{"formula": "LaInAl", "sg": "P-6m2, no. 187", "xc": "DFT (r2SCAN)", "imaginary part of the dielectric constant due to interband transitions at 0.5 eV": 11, "imaginary part of the dielectric constant due to interband transitions at 0.75 eV": 9.1, "imaginary part of the dielectric constant due to interband transitions at 1 eV": 14, "imaginary part of the dielectric constant due to interband transitions at 1.25 eV": 21, "imaginary part of the dielectric constant due to interband transitions at 1.5 eV": 25, "imaginary part of the dielectric constant due to interband transitions at 2 eV": 15}
{"formula": "La4Pt2O", "sg": "I4/mmm, no. 139", "xc": "DFT (r2SCAN)", "imaginary part of the dielectric constant due to interband transitions at 0.5 eV": 63, "imaginary part of the dielectric constant due to interband transitions at 0.75 eV": 33, "imaginary part of the dielectric constant due to interband transitions at 1 eV": 21, "imaginary part of the dielectric constant due to interband transitions at 1.25 eV": 17, "imaginary part of the dielectric constant due to interband transitions at 1.5 eV": 13, "imaginary part of the dielectric constant due to interband transitions at 2 eV": 14}
{"formula": "La3Ag5Zn6", "sg": "Immm, no. 71", "xc": "DFT (r2SCAN)", "imaginary part of the dielectric constant due to interband transitions at 3 eV": 7.0, "imaginary part of the dielectric constant due to interband transitions at 5 eV": 6.6}
{"formula": "Hf6AuAl2", "sg": "P-62m, no. 189", "xc": "DFT (r2SCAN)", "imaginary part of the dielectric constant due to interband transitions at 3 eV": 15, "imaginary part of the dielectric constant due to interband transitions at 5 eV": 8.4}
{"formula": "Y3IrPt2In3", "sg": "P-62m, no. 189", "xc": "DFT (r2SCAN)", "imaginary part of the dielectric constant due to interband transitions at 0.5 eV": 61, "imaginary part of the dielectric constant due to interband transitions at 0.75 eV": 39, "imaginary part of the dielectric constant due to interband transitions at 1 eV": 30, "imaginary part of the dielectric constant due to interband transitions at 1.25 eV": 20, "imaginary part of the dielectric constant due to interband transitions at 1.5 eV": 15, "imaginary part of the dielectric constant due to interband transitions at 2 eV": 14}
{"formula": "SrNi2SnSb", "sg": "P4/nmm, no. 129", "xc": "DFT (r2SCAN)", "imaginary part of the dielectric constant due to interband transitions at 0.5 eV": 42, "imaginary part of the dielectric constant due to interband transitions at 0.75 eV": 28, "imaginary part of the dielectric constant due to interband transitions at 1 eV": 23, "imaginary part of the dielectric constant due to interband transitions at 1.25 eV": 17, "imaginary part of the dielectric constant due to interband transitions at 1.5 eV": 14, "imaginary part of the dielectric constant due to interband transitions at 2 eV": 9.7}
{"formula": "Sc3HfBi4", "sg": "Cmmm, no. 65", "xc": "r2SCAN+rVV10", "imaginary part of the dielectric constant due to interband transitions at 3 eV": 17, "imaginary part of the dielectric constant due to interband transitions at 5 eV": 8.1}
{"formula": "Y2Pd4CuGa3", "sg": "P-4m2, no. 115", "xc": "DFT (r2SCAN)", "imaginary part of the dielectric constant due to interband transitions at 3 eV": 8.4, "imaginary part of the dielectric constant due to interband transitions at 5 eV": 6.1}